Computed values

- antipolar orthorhombic (Pbca) HfO2 with Gd on 6.25% of the cation sites, Sc on 6.25% of the cation sites and compensating vacancies on 3.12% of the O sites, stress-free, one quasi-random Hf28Gd2Sc2O62 cell: DFT-LDA (remark: not checked against measurements) shortest edge of the pseudocubic cell 4.984 Å, middle edge of the pseudocubic cell 5.051 Å, longest edge of the pseudocubic cell 5.175 Å
- the gas-phase dissociative electron attachment e⁻ + AlMeBr2 → AlBr2 + CH3⁻: CCSD(T)//ωB97X-D3(BJ) (remark: not checked against measurements) thermochemical threshold energy at 0 K 3.46 eV
- a-InGaZnO (In:Ga:Zn = 4:2:3), In atom (bonded to 6 O; 3.81 Å from the defect) at interstitial H (charge -1; as H on metal; nearest metals In at 1.8 Å, In at 2.0 Å, Ga at 2.1 Å, In at 2.6 Å and In at 3.5 Å): r²SCAN (remark: not checked against measurements; a learned potential made the glass; usually not the lowest form at this charge; without the cell's charged background, about 0.2 eV higher per unit of positive charge; with the core hole its sign may differ) initial-state In 1s binding-energy shift (relative to its element's mean in the defect-free film) 0.06 eV, initial-state In 1s binding-energy shift (relative to the same atom without the defect) -0.19 eV
- CH3-terminated amorphous SiO2 (4.1 Si-CH3 nm⁻²), O atom (in C3H6O; bonded to C, and to Si of the surface) of reacted acetone (turned into C4H9O (with CH3 from the slab, on Si)), coverage 0.69 × 10¹⁴ cm⁻²: r²SCAN on r²SCAN+rVV10 geometries (remark: one small patch, and a learned potential made the glass; other products may be lower) Bader charge of O (ground state) -1.39 e, Bader charge of O (with the core hole, counting its charge) -0.79 e, adsorbate's gain of Bader electrons with the core hole (which overstates the charge transfer) 0.32
- SF6 on amorphous Al2O3 with fluorine at 7.2 per nm², molecular adsorbate, areal density 0.90 nm⁻²: r²SCAN+rVV10 (remark: not checked against measurements; one small patch, and a learned potential made the glass; the surface is metastable, as it has a lower form) adsorption energy (negative if bound) -0.46 eV
- gas-phase reaction In(SiH3)3 → In(SiH3)2 + SiH3: a collision-limit estimate on ωB97M(2)//PBE0-D3(BJ) (remark: not checked against measurements) log10 of an upper bound on the high-pressure rate constant in s⁻¹ (200 °C) -9.9, log10 of an upper bound on the high-pressure rate constant in s⁻¹ (300 °C) -5.0, log10 of an upper bound on the high-pressure rate constant in s⁻¹ (400 °C) -1.5
- O-deficient, Be-doped monoclinic HfO2 (P21/c), 3.12% of cation sites holding Be and 1.56% of O sites empty for charge neutrality, no applied stress, one SQS realization with cell contents Hf31BeO63: r²SCAN+rVV10 (remark: not checked against measurements) Hill bulk modulus 195 GPa, Hill shear modulus 99 GPa
- indium gallium oxide (amorphous, 1 In per 1 Ga), O atom (bonded to 2 In and 1 Ga; 2.83 Å from the defect) at an O vacancy holding one H (charge -1; as H on metal; the missing O was bonded to 3 In; nearest metals In at 1.7 Å, In at 1.9 Å, In at 2.4 Å, Ga at 3.4 Å and In at 3.4 Å): r²SCAN (remark: not checked against measurements; a learned potential made the glass; metals trap two of the electrons, and in HSE06 such forms are almost never as stable as charge +1; without the cell's charged background, about 0.2 eV higher per unit of positive charge; with the core hole its sign may differ) initial-state O 1s binding-energy shift (relative to its element's mean in the defect-free film) -0.47 eV, initial-state O 1s binding-energy shift (relative to the same atom without the defect) 0.08 eV